First-principles data

One impact of a neutral 25 eV Ar atom on Si-CH3-capped amorphous SiO2 with 4.1 groups per nm² (incident along the normal, on a line that passes 1.54 Å from O 3.2 Å below the top and 1.40 Å from O 5.8 Å below the top, slab at 0 K, depths below the host's highest atom, negative above it) was studied in r2SCAN molecular dynamics (remark: one trajectory, not a mean; a learned potential made the glass), where its instantaneous penetration depth of the projectile at 1.2 fs equals -2.29 Å, its instantaneous penetration depth of the projectile at 7.1 fs equals -1.64 Å, its instantaneous penetration depth of the projectile at 13 fs equals -0.99 Å, its instantaneous penetration depth of the projectile at 18.9 fs equals -0.34 Å, its instantaneous penetration depth of the projectile at 24.8 fs equals 0.31 Å and its instantaneous penetration depth of the projectile at 30.7 fs equals 0.95 Å. One impact of a neutral 25 eV Cl atom on Si(100)-(2×1), with one F on each dimer atom (incident along the normal, on a line that passes 1.31 Å from Si 2.5 Å below the top and 0.63 Å from Si 3.9 Å below the top, slab at 0 K, depths below the host's highest atom, negative above it) was studied in r2SCAN molecular dynamics (remark: one trajectory, not a mean), where its instantaneous penetration depth of the projectile at 33.2 fs equals -0.20 Å, its instantaneous penetration depth of the projectile at 38.6 fs equals 0.43 Å, its instantaneous penetration depth of the projectile at 62.6 fs equals 2.52 Å, its instantaneous penetration depth of the projectile at 125.6 fs equals 3.50 Å, its instantaneous penetration depth of the projectile at 237.1 fs equals 4.06 Å and its instantaneous penetration depth of the projectile at 343.9 fs equals 1.94 Å.